DFT results

When a surface Si atom (bonded to 3 N, and to Cl of the adsorbate; 0.4 Å below the adsorbate-free surface's top heavy atom) beside intact adsorbed SiCl4 on bare (0001) β-Si₃N₄ (at a coverage of 0.67/nm²) is calculated with r²SCAN+rVV10 (remark: the surface is metastable, as it has a lower form; at best metastable, as a reacted form is lower), the d_min(Si–N) is 1.67 Å, the d_max(Si–N) is 1.72 Å and the d(Si–Cl_ads) is 2.19 Å.